At the r2SCAN+U level, monoclinic NiPd2O2(SeO4) (C2/c) shows an E(VB) − E(VB−1) in the spin channel of the valence-band maximum of 0.03 eV.
At the DFT (r2SCAN) level, rhombohedral Ag3Zr3S8 (R-3m) shows a mean atoms-in-molecules (AIM) basin volume for Ag of 20.5 Å³, a mean atoms-in-molecules (AIM) basin volume for Zr of 12.6 Å³ and a mean atoms-in-molecules (AIM) basin volume for S of 26.7 Å³.
At the DFT (r2SCAN) level, orthorhombic Sr3In9Sn2 (Immm) shows a reflectance trough wavelength of 620 nm and a R at the reflectance dip of 62 %.
At the DFT (r2SCAN) level, hexagonal VSe (P63/mmc) shows a ⟨q_Bader⟩(V) of 1.20 e and a ⟨q_Bader⟩(Se) of -1.20 e.
At the r2SCAN shifted to the HSE06 gap level, BaCa(CO3)2 (C2/c) shows a direct optical absorption onset E_onset at 1 μm⁻¹ of 7.34 eV, a calculated blueshift of the absorption onset from the bandgap of 0.59 eV, a direct optical absorption onset E_onset at 10 μm⁻¹ of 8.16 eV, an α_dir(589 nm) of 0.00 per μm and a limiting efficiency of a 0.5-micrometre-thick solar cell based on the direct absorption spectrum of 0.0 %.
According to DFT (r2SCAN), tetragonal Ag4Au5 (I4/mmm) has a heat of formation of -0.1 eV/atom.
At the DFT (r2SCAN) level, tetragonal YbNi2Ge2 (I4/mmm) shows an Yb 5d orbital occupancy per atom of 2.0, an occupied Yb 5d band center relative to the Fermi level of -4.26 eV, an Yb 4f orbital occupancy per atom of 13.7, an occupied Yb 4f band center relative to the Fermi level of -0.34 eV, a Ni 3d orbital occupancy per atom of 8.9 and an occupied Ni 3d band center relative to the Fermi level of -2.14 eV.
At the r2SCAN+rVV10 level, trigonal Ra2SrN2 (P-3m1) shows a Ra–N nearest-neighbor distance of 2.64 angstrom and a Sr–N nearest-neighbor distance of 2.81 angstrom.
At the r2SCAN+rVV10 level, monoclinic C3H6O2 (P21/c) shows a mean atoms-in-molecules (AIM) basin volume for C of 7.7 Å³, a mean atoms-in-molecules (AIM) basin volume for H of 5.5 Å³ and a mean atoms-in-molecules (AIM) basin volume for O of 17.0 Å³.
In experiments on Na4SiO4 (P-1), the density is 2.5 g/cm³. At the DFT (r2SCAN) level, triclinic Na4SiO4 (P-1) shows a shear modulus of 35.1 GPa, an elastic modulus of 89.1 GPa, a Poisson ratio (ν) of 0.27, a ρ_calc of 2.69 g/cm^3, a bulk modulus under hydrostatic loading of 64.4 GPa and an A^U of 0.47.
At the r2SCAN+rVV10 level, triclinic ReF7 (P-1) shows a hole effective mass mh* at 4° from [010] of 13 m_0 and a hole effective mass at 9° from [10−1] of 37 m_0.
At the DFT (r2SCAN) level, monoclinic Ca4NpN4 (C2/m) shows an energy above the convex hull of 24 meV atom⁻¹, a crystal binding energy relative to isolated atoms of 4.79 eV/atom, a ρ_calc of 4.94 g/cm^3 and a formation enthalpy with spin-orbit coupling of -1.273 eV/atom.